We ran DFT (r2SCAN) on CoTiY (P4/nmm) and found that its interband part of Im ε(ω) at a photon energy of 0.5 eV is 46, its interband part of Im ε(ω) at a photon energy of 0.75 eV is 19, its interband part of Im ε(ω) at a photon energy of 1 eV is 18, its interband part of Im ε(ω) at a photon energy of 1.25 eV is 24, its interband part of Im ε(ω) at a photon energy of 1.5 eV is 26 and its interband part of Im ε(ω) at a photon energy of 2 eV is 17. When Ca5AgGa4 (P4/mmm) is calculated with DFT (r2SCAN), the interband part of Im ε(ω) at a photon energy of 3 eV is 6.9 and the interband part of Im ε(ω) at a photon energy of 5 eV is 4.1. We ran DFT (r2SCAN) on ZnAu4Sr2Si3 (P-4m2) and found that its interband part of Im ε(ω) at a photon energy of 0.5 eV is 43, its interband part of Im ε(ω) at a photon energy of 0.75 eV is 29, its interband part of Im ε(ω) at a photon energy of 1 eV is 22, its interband part of Im ε(ω) at a photon energy of 1.25 eV is 18, its interband part of Im ε(ω) at a photon energy of 1.5 eV is 16 and its interband part of Im ε(ω) at a photon energy of 2 eV is 16. We ran DFT (r2SCAN) on Rh2SrH7 (Cmmm) and found that its interband part of Im ε(ω) at a photon energy of 0.5 eV is 8.3, its interband part of Im ε(ω) at a photon energy of 0.75 eV is 7.1, its interband part of Im ε(ω) at a photon energy of 1 eV is 6.5, its interband part of Im ε(ω) at a photon energy of 1.25 eV is 4.4, its interband part of Im ε(ω) at a photon energy of 1.5 eV is 4.9 and its interband part of Im ε(ω) at a photon energy of 2 eV is 7.0.